First-principles data

Task: estimate the GGA-PBE result for BAl₂NP₂ (space group P3m1, No. 156).
Answer: lowest zone-center optical phonon frequency (negative if imaginary) 97.41 cm⁻¹

Q: What does PBE+D3(BJ) give for I-AuBr (-1% biaxial strain in the (110) plane)?
A: The lowest zone-center optical phonon frequency (negative if imaginary) is 10.93 cm⁻¹ and the relative permittivity εr (electronic contribution, averaged over directions) is 5.690.

Task: estimate the r²SCAN result for K₄CdP₂ (space group R-3m, No. 166) (+1.6% uniaxial strain along [11-20], other dimensions held).
Answer: lowest zone-center optical phonon frequency (negative if imaginary) 51.60 cm⁻¹

Q: What does SevenNet-l3i5 (machine-learned potential) give for TaRu₂Ag (space group Fm-3m, No. 225)?
A: The lowest zone-center optical phonon frequency (negative if imaginary) is 68.94 cm⁻¹.

Q: What does PET-OMAD-S (machine-learned potential) give for TiWAl₆ (space group P4/mmm, No. 123) (-2.4% biaxial strain in the (001) plane)?
A: The lowest zone-center optical phonon frequency (negative if imaginary) is 128.4 cm⁻¹.

Task: estimate the AM05 result for Sc₂AlN₃ (space group P-3m1, No. 164) (+3% uniaxial strain along [1-100]).
Answer: lowest zone-center optical phonon frequency (negative if imaginary) 177.9 cm⁻¹

Q: What does r²SCAN give for Sc3AlN4 (space group I4/mmm)?
A: The lowest zone-center optical phonon frequency (negative if imaginary) is -92.80 cm⁻¹.

Task: estimate the MACE-MPA-0+D3(BJ) (machine-learned potential) result for LiNbS3 (space group R3c).
Answer: lowest zone-center optical phonon frequency (negative if imaginary) 50.33 cm⁻¹

Task: estimate the PET-OMat-S (machine-learned potential) result for hcp Ag (space group P63/mmc) (-3% biaxial strain in the (0001) plane).
Answer: lowest zone-center optical phonon frequency (negative if imaginary) 56.17 cm⁻¹

Task: estimate the LDA result for K₄AsI (space group I4/mmm, No. 139).
Answer: lowest zone-center optical phonon frequency (negative if imaginary) -62.45 cm⁻¹

Q: What does PET-OMat-S (machine-learned potential) give for CrB-type CaSi?
A: The lowest zone-center optical phonon frequency (negative if imaginary) is 148.8 cm⁻¹.

Task: estimate the GFN1-xTB (tight binding) result for Ag2ClBr (space group P3m1).
Answer: lowest zone-center optical phonon frequency (negative if imaginary) 27.23 cm⁻¹